When HgSr₂P₂ [I4/mmm, no. 139] is calculated with SOGGA, the elastic constant C11 is 76.25 GPa, the elastic constant C12 is 29.61 GPa, the elastic constant C13 is 5.94 GPa, the elastic constant C33 is 96.94 GPa and the elastic constant C44 is -1.48 GPa.